Computed values

Within WC, a neutral missing Mo atom in MoPd<sub>6</sub>Zn in P4/mmm, no. 123 (32-atom cell, from the pure elements) (remark: doubtful: it includes the strain energy of another functional's geometry) is found to have an E<sub>form</sub> of 1.68 eV. Neutral Ti on the Nb site in TiNbMo<sub>6</sub> in P4/mmm, no. 123 (32-atom cell, from the pure elements) was studied in HSE (remark: doubtful: it includes the strain energy of another functional's geometry), where its E<sub>form</sub> equals 0.15 eV. A neutral N vacancy (site 2 of 4) in HfZr6N7 in C2/m (28-atom cell, from the pure elements) was studied in r2SCAN+D3(BJ)-ATM+SOC (remark: doubtful: it includes the strain energy of another functional's geometry), where its E<sub>form</sub> equals 3.69 eV. A neutral missing Ga atom (site 2 of 3) in Ga<sub>3</sub>Al<sub>3</sub>N<sub>5</sub>P in Pm, no. 6 (24-atom cell, from the pure elements) was studied in optB86b-vdW (remark: doubtful: it includes the strain energy of another functional's geometry), where its E<sub>form</sub> equals 1.98 eV. Within DFT-LDA, a neutral Nb vacancy in AlHfNbO6 in P42nm (36-atom cell, from the pure elements) (remark: doubtful: it includes the strain energy of another functional's geometry) is found to have an E<sub>form</sub> of 17.74 eV. A neutral missing Ni atom (site 2 of 2) in SrNi<sub>2</sub>TeO<sub>6</sub> in R3, no. 146 (40-atom cell, from the pure elements) was studied in HSE (remark: doubtful: it includes the strain energy of another functional's geometry), where its E<sub>form</sub> equals 4.91 eV. A neutral missing Te atom in KTlTeSe<sub>4</sub> in Cm, no. 8 (28-atom cell, from the pure elements) was studied in r²SCAN, where its E<sub>form</sub> equals 1.41 eV. A neutral missing Tl atom in NiTl<sub>2</sub>PbO<sub>6</sub> in C2, no. 5 (30-atom cell, from the pure elements) was studied in r²SCAN, where its E<sub>form</sub> equals 3.69 eV. Neutral Mn on the Ca site in Ca<sub>2</sub>MnSbO<sub>6</sub> in C2/m, no. 12 (40-atom cell, from the pure elements) was studied in GGA-PBEsol (remark: not the ground state), where its E<sub>form</sub> equals 4.54 eV. Neutral Sb on the Ni site (site 4 of 4) in Ni<sub>9</sub>Si<sub>2</sub>Sb in P4/mmm, no. 123 (48-atom cell, from the pure elements) was studied in HSE (remark: doubtful: it includes the strain energy of another functional's geometry), where its E<sub>form</sub> equals 2.27 eV. Neutral Ag on the Zn site (site 3 of 3) in Ca<sub>2</sub>AgZn<sub>4</sub>Ge<sub>3</sub> in P-4m2, no. 115 (30-atom cell, from the pure elements) was studied in GGA-PBEsol, where its E<sub>form</sub> equals 0.30 eV. A neutral missing Al atom (next to 4 P) in Ga<sub>3</sub>Al<sub>3</sub>P<sub>4</sub>As<sub>2</sub> in P-4m2, no. 115 (24-atom cell, from the pure elements) was studied in DFT-LDA (remark: doubtful: it includes the strain energy of another functional's geometry), where its E<sub>form</sub> equals 5.04 eV. A neutral missing Ta atom in Ba<sub>2</sub>FeTaO<sub>6</sub> (barium iron tantalate) in Fm-3m, no. 225 (40-atom cell, from the pure elements) was studied in r²SCAN (remark: not the ground state; doubtful), where its E<sub>form</sub> equals 12.66 eV. Neutral Cu on the Rh site (next to 6 Al and 2 Cu) in Rh<sub>6</sub>CuAl<sub>5</sub> in C2/m, no. 12 (36-atom cell, from the pure elements) was studied in MS1 (remark: doubtful: it includes the strain energy of another functional's geometry), where its E<sub>form</sub> equals 1.38 eV. Within MACE-MPA-0 (machine-learned potential), neutral Sb on the In site (site 3 of 3) in ordered InAs<sub>0.4</sub>Sb<sub>0.6</sub> in C2/m, no. 12 (30-atom cell, from the pure elements) is found to have an E<sub>form</sub> of 0.12 eV. Within r²SCAN, a neutral Br vacancy (site 1 of 4) in PBr5 in Pbcm (48-atom cell, Br-rich) (remark: doubtful: it includes the strain energy of another functional's geometry) is found to have an E<sub>form</sub> of 1.71 eV.